DFT results

compound, system, method, remark, result
ruthenocene on a clean iridium (111) surface, "undissociated, 0.98 molecules/nm²", rev-vdW-DF2, "partly dissociated, with a bond stretched by over 18%; at best metastable, as a reacted form is lower in r2SCAN+rVV10", shortest bond from adsorbate Ru to surface Ir 2.62 angstrom
NiAl(110)/TaN(111)/NiAl(110) sandwich with CsCl-type NiAl and 3 atomic planes of Ta-terminated rock-salt TaN, "bottom layer first, near-coincidence cell with 8, 11 and 8 surface unit cells, strain no more than 2.4%, twist angles between neighbouring crystals' close-packed directions θ1 = 8°, θ2 = 8°", r²SCAN, this method missed its lab check; an idealized interface, work of adhesion of the top NiAl on TaN 4.03 J m⁻²
amorphous InGaZnO4 (cooled at 270 K/ps), "O atom (bonded to 1 In, 1 Ga and 1 Zn; 3.46 Å from the defect) at an O vacancy holding one H (charge +1; as H on metal; the missing O was bonded to 2 In and 1 Zn; nearest metals Zn at 1.9 Å, In at 2.1 Å, In at 2.3 Å, Ga at 3.2 Å and Ga at 3.3 Å)", HSE06 on r2SCAN geometries, such values missed their lab check; a learned potential made the glass, ¹⁷O quadrupolar coupling constant C_Q 4.59 MHz
the gas-phase dissociation B(vinyl) → B + C2H3, -, ωB97M-V//ωB97X-D3(BJ), not checked against measurements, dissociation energy at 0 K 4.35 eV
Al₂SiO₅ (amorphous), "reaction Si-O + NH3 → Si-NH2 + H-O of one molecule with one Si-O bond, at a single typical bond 1.57 Å long, where the attacked silicon has 4 Si–O bonds and the leaving oxygen has 1 O–Si and 1 O–Al bonds 162° apart", r2SCAN+rVV10, a learned potential made the glass; other bonds change too, zero-point vibrational energy correction for the pre-reactive complex with respect to the separated molecule and glass 0.15 eV
single Ru adatom on the Cu_0.75In_0.25 top layer of Cu(111), -, transition-state theory on PBEsol with r2SCAN+rVV10's prefactor, not checked against measurements; functionals disagree on its spin; the added element's arrangement is assumed, site-to-site jump frequency per path along the easiest direction at 25 °C 3.3 s⁻¹; site-to-site jump frequency per path along the easiest direction at 100 °C 810 s⁻¹; site-to-site jump frequency per path along the easiest direction at 250 °C 420000 s⁻¹; site-to-site jump frequency per path along the easiest direction at 400 °C 1.4e+07 s⁻¹
gas-phase reaction Si(OMe)3(OiPr) → Si(OMe)3 + OiPr, -, PBE0-D3(BJ), not checked against measurements, "enthalpy of bond dissociation at 298 K 497.9 kJ/mol; reaction entropy change at 298 K, 1 bar 195 J/(mol K)"
gas-phase dissociative electron attachment e⁻ + SnH3Me → SnH2Me⁻ + H, -, r2SCAN-D4//ωB97X-D3(BJ), not checked against measurements, thermodynamic threshold (T = 0 K) 1.44 eV